Calculations on amorphous La49Hf23Zr16Sc12 oxide with r²SCAN (remark: a learned potential made the glass) yield a DC dielectric constant of 22.4.
Calculations on Si0.93Zr0.07O0.58N0.95 glass with r²SCAN (remark: a learned potential made the glass) yield a DC dielectric constant of 7.74.
Calculations on HfO2–Ta2O5 glass (74.2 mol% HfO2, 25.8 mol% Ta2O5) with r²SCAN (remark: a learned potential made the glass) yield a DC dielectric constant of 19.0.
With r²SCAN, we obtain for amorphous Ta78Hf13Ti9 oxide (remark: a learned potential made the glass) a DC dielectric constant of 17.6.
Calculations on Ta2O5–TiO2–Ga2O3 glass (35 mol% Ta2O5, 57.1 mol% TiO2, 7.9 mol% Ga2O3) with r²SCAN (remark: a learned potential made the glass) yield a DC dielectric constant of 20.9.
With r²SCAN, we obtain for Ge46As16Se38 glass (at.%) (remark: a learned potential made the glass) a DC dielectric constant of 19.4.
With r²SCAN, we obtain for HfO2–La2O3–Y2O3 glass (76.5 mol% HfO2, 13.6 mol% La2O3, 9.9 mol% Y2O3) (remark: a learned potential made the glass) a DC dielectric constant of 21.7.
Calculations on Si0.91Y0.09O1.5N0.31 glass with r²SCAN (remark: a learned potential made the glass) yield a DC dielectric constant of 5.53.
Calculations on amorphous Si50Hf40Al10 oxide with r²SCAN (remark: a learned potential made the glass) yield a DC dielectric constant of 8.10.
With r²SCAN, we obtain for amorphous Si39Al31B20Na10 oxide (remark: a learned potential made the glass) a DC dielectric constant of 4.77.
With r²SCAN, we obtain for Ta2O5–TiO2 glass (69.5 mol% Ta2O5, 30.5 mol% TiO2) (remark: a learned potential made the glass) a DC dielectric constant of 19.6.
With r²SCAN, we obtain for amorphous As38Se47Te15 (remark: a learned potential made the glass) a DC dielectric constant of 14.2.
Calculations on Ta2O5–HfO2–La2O3 glass (52.9 mol% Ta2O5, 31.9 mol% HfO2, 15.1 mol% La2O3) with r²SCAN (remark: a learned potential made the glass) yield a DC dielectric constant of 18.4.
Calculations on ZnO-In2O3-SnO2 glass (molar ratio 57.8:15.6:26.6) with r²SCAN (remark: a learned potential made the glass) yield a DC dielectric constant of 15.5.
Calculations on amorphous Si61P21Na12Ba6 oxide with r²SCAN (remark: a learned potential made the glass) yield a DC dielectric constant of 5.07.
Calculations on Al2O3–Y2O3 glass (50 mol% Al2O3, 50 mol% Y2O3) with r²SCAN (remark: a learned potential made the glass) yield a DC dielectric constant of 13.6.